Q: What does r²SCAN give for C15 NbCr2 (Fd-3m)?
A: The energy of formation is 0.16 eV per atom.
In the lab, it shows a formation enthalpy of -5 kcal/mol, or -0.0723 eV/atom (298 K).

Q: What does r²SCAN give for N2TiV (R-3m, no. 166) (superlattice with 4/4 periodicity)?
A: The density of states within about 0.4 eV of the Fermi level is 0.637 states/eV per atom.

Q: What does PBEsol give for CuGa2Ni3Ti2 (P3m1, no. 156)?
A: The density of states within about 0.4 eV of the Fermi level is 0.598 states/eV per atom.

Q: What does r²SCAN give for AsIn2LiS2 (I-4m2, no. 119)?
A: The onset of strong absorption (10 per μm) is 2.459 eV, the reflectance at 589 nm is 24.21 %, the refractive index at 589 nm is 2.916, the extinction coefficient at 589 nm is 0.236, the refractive index at 193 nm is 1.620 and the extinction coefficient at 193 nm is 2.092.

Task: estimate the PBEsol result for ordered Sn0.5Ge0.5S2 (I-4, no. 82) (superlattice with 1/1 periodicity).
Answer: mean electron mass 0.34 electron masses

Task: estimate the PET-OMat-S (machine-learned potential) result for AgBa2CuSb2 (P-6m2, no. 187) (superlattice with 1/1 periodicity).
Answer: elastic Debye temperature 213.9 K

Q: What does WC give for MnNbNi2 (I4/mmm, no. 139) (remark: doubtful: it includes the strain energy of another functional's geometry)?
A: The energy of formation is -0.17 eV per atom.

Q: What does BLYP give for FMoSe2 (R-3m, no. 166) (remark: doubtful: it includes the strain energy of another functional's geometry)?
A: The energy of formation is -0.58 eV per atom.

Task: estimate the r2SCAN+D3(BJ) result for AlGaSSe (P3m1, no. 156).
Answer: volume 23.1 Å³ per atom

Q: What does HSE06 give for Ta2TiW (P4/mmm, no. 123)?
A: The calculated band gap is 0.00 eV.

Q: What does PBEsol give for A-type Lu2O3 (P-3m1)?
A: The calculated band gap is 3.82 eV.
Experiment gives Lu2O3 (cubic, Ia-3) a band gap of 5.8 eV.

Task: estimate the HSE06 result for GeSiY (P6/mmm, no. 191) (superlattice with 4/4 periodicity).
Answer: volume 20.4 Å³ per atom

Q: What does optB88-vdW give for AlB2-type HfB2 (P6/mmm)?
A: The bulk modulus is 252 GPa.
Experimentally, it has a bulk modulus of 222 GPa.

Task: estimate the MS-PBEl result for MnTa5 (Cmmm, no. 65).
Answer: density of states within about 0.4 eV of the Fermi level 0.962 states/eV per atom

Q: What does rev-vdW-DF2 give for an ultrathin sheet of AsGaSiTe (remark: doubtful)?
A: The electron affinity is 4.44 eV.

Q: What does PBEsol+SOC give for Co2IrNi2 (P4/m, no. 83) (superlattice with 1/1 periodicity)?
A: The density of states within about 0.4 eV of the Fermi level is 1.431 states/eV per atom, the largest spin moment on one atom is 1.498 μB and the largest orbital moment on one atom, in size is 0.109 μB.

Q: What does PBEsol give for Co2InNd (Pmma, no. 51)?
A: The net moment is 1.29 μB per atom.

Task: estimate the MACE-MPA-0 (machine-learned potential) result for BaCoLa2 (R3m, no. 160).
Answer: volume 37.1 Å³ per atom

Q: What does mBEEF give for L10 NiPt (P4/mmm, no. 123)?
A: The volume is 12.8 Å³ per atom.

Task: estimate the rMS-RPBEl result for Al2GaTi2W (C2/m, no. 12).
Answer: density of states within about 0.4 eV of the Fermi level 0.663 states/eV per atom

Task: estimate the PBEsol result for Al2CuLiS2Se2 (P-4, no. 81) (superlattice with 2/2 periodicity).
Answer: volume 20.4 Å³ per atom

Task: estimate the r²SCAN result for Co8PtRh (P4/m, no. 83) (superlattice with 1/1 periodicity) (remark: doubtful: it includes the strain energy of another functional's geometry).
Answer: energy of formation -0.02 eV per atom

Q: What does PBEsol give for Au2Ta3W3 (R-3, no. 148) (superlattice with 2/2 periodicity)?
A: The energy of formation is 0.10 eV per atom.

Task: estimate the MACE-MPA-0 (machine-learned potential) result for BiLu2O2 (I4/mmm, no. 139).
Answer: shear modulus (Hill average) 31.78 GPa, Young's modulus (Hill average) 83.74 GPa, elastic constant C11 113.3 GPa, elastic constant C12 62.85 GPa, elastic constant C13 45.01 GPa and elastic constant C33 158.4 GPa